{"compound": "OH-terminated amorphous SiO₂ (4.1 OH nm⁻²)", "system": "reaction O-[C3H9Si]* + MoO2Cl2 → O-MoOCl2(O[C3H9Si])* at a full inhibitor layer of (dimethylamino)trimethylsilane (bound by SiMe3(NMe2) + H* → SiC3H9* + C2H7N; 2.8 per nm²), 1.45 nm² periodic slab model", "method": "optB88-vdW//r2SCAN+rVV10", "remark": "not checked against measurements; an unconfirmed saddle; one patch of a glass that a learned potential made; the slab has a lower form", "transition-state energy relative to the separated reactants [eV]": 0.90, "transition-state energy relative to the adsorbed state [eV]": 1.47}